Simulation summary

Formula; Symmetry; Case; Theory; Remark; Result
AlMo14W; P4/mmm, no. 123; neutral Mo vacancy (V_Mo) (site 3 of 5), cell size N_atoms = 32; HISS; -; electronic density of states near the Fermi level (within about 0.4 eV) 0.525 states/eV per atom
H6NiSr; R-3m, no. 166; (11-20) surface plane, slab thickness = 4.7 Å; r²SCAN+rVV10; -; E_surf 0.67 J/m²
Ca3MnGa3Ge2; P-62m; -; DFT (r2SCAN); -; "electronic density of states near the Fermi level (within about 0.2 eV) 0.307 states/eV per atom; spin polarization near E_F -33.77 %; largest on-site spin moment 3.978 μB"
GeO8Sc4; C2/m, no. 12; (1 1 0) surface plane, slab thickness = 8.9 Å; hybrid DFT (HSE06); -; calculated band gap E_g 4.95 eV
η2-AlCu; -; Bi at the Al position (next to 5 Al and 6 Cu), on 1 of 15 sublattice sites; mBEEF; doubtful: it includes the strain energy of another functional's geometry; substitution energy 1.99 eV
N3Ti4; I4/mmm, no. 139; neutral Ti vacancy (V_Ti) (5-fold site), supercell size: 35 atoms, chemical potential limit: Ti-rich; N12; doubtful: it includes the strain energy of another functional's geometry; formation energy E_f 4.73 eV
Mg2MnI6; P-31m; sheet, 1 layer; SCAN+rVV10; -; largest on-site spin moment 4.474 μB
Hf2Se8TiZr; C2/m, no. 12; -; r²SCAN+D3(BJ); -; formation energy from the elements -1.48 eV atom⁻¹
BiBr6HgRb; P312, no. 149; (11-20) surface plane, slab thickness = 3.7 Å; DFT-LDA; -; ionisation energy 6.33 eV
Hg2NiO6Te; R-3, no. 148; neutral O vacancy (V_O), cell size N_atoms = 40; DFT (PBEsol); "not the ground state; doubtful: the moment doesn't fit the electron count, so bands are partly filled on this k-mesh"; "electronic density of states near the Fermi level (within about 0.4 eV) 0.152 states/eV per atom; spin polarization near E_F -55.65 %; net μ_spin per cell 7.895 μB; largest on-site spin moment 1.542 μB"
HfSe8SnTa2; P2/m, no. 10; neutral native Ta interstitial (Ta_i), pure-element reservoirs, 36-atom supercell; HSE06+D3(BJ); doubtful: it includes the strain energy of another functional's geometry; formation energy E_f -0.37 eV
Na3TeH; Pm-3m; As substituting for Te, 1 in 8; DFT (r2SCAN); doubtful; largest on-site spin moment 0.614 μB
Ag2ScY3; P4/mmm, no. 123; (1 0 1) surface plane, slab thickness = 6.8 Å; r²SCAN+D3(BJ)-ATM; -; work function 3.33 eV
Cd5HgTe6; C2, no. 5; -; Stillinger-Weber (force field); -; lowest optical-branch frequency at the BZ center (negative for an imaginary mode) 56.28 cm-1
Cu2RhTa; I-4m2, no. 119; neutral Cu vacancy (V_Cu) (site 2 of 2), pure-element reservoirs, 36-atom supercell; DFT (r2SCAN); -; formation energy E_f 1.47 eV
Al2MoW; P4mm, no. 99; (1 1 0) surface plane, slab thickness = 6.8 Å; mBEEF; -; work function 4.61 eV
tetragonal perovskite potassium niobate; -; Ru on the Nb site (Ru_Nb), substitution level 1/8; CAM-B3LYP; -; "calculated widest gap in the density of states around E_F 5.088 eV; calculated HOMO-LUMO energy gap ΔE_HL 5.088 eV; net μ_spin per cell 3 μB"
AlIn6Mg5; Immm, no. 71; (0 0 1) surface plane, slab thickness = 20.4 Å; DFT (r2SCAN); -; work function 3.95 eV
In3Pd2; P-3m1, no. 164; Nb on the Pd site (Nb_Pd), with 5.56% niobium; hybrid DFT (HSE06); -; electronic density of states near the Fermi level (within about 0.4 eV) 0.281 states/eV per atom
ZrVSi2O7; C2; neutral Cu interstitial, 33-atom cell; DFT (r2SCAN); -; "net μ_spin per cell 8 μB; largest on-site spin moment 2.581 μB"
Au5Ta; C2/m, no. 12; (1 0 0) surface plane, slab thickness = 11.9 Å; MACE-MPA-0 (machine-learned potential); -; E_surf 0.78 J/m²
AlCa2F8; C2/m, no. 12; (1 0 0) surface plane, slab thickness = 8.8 Å; DFT (PBEsol); -; work function 7.71 eV
CuO7Rb4Si2; P-1, no. 2; S on the O site (S_O) (site 3 of 4), substitution level 1/14; DFT-LDA; doubtful: it includes the strain energy of another functional's geometry; substitution energy 3.35 eV
Ag2AsS3; Imm2, no. 44; (0 1 0) surface plane, slab thickness = 5.7 Å; hybrid DFT (HSE06); doubtful: it includes the strain energy of another functional's geometry; E_surf 0.18 J/m²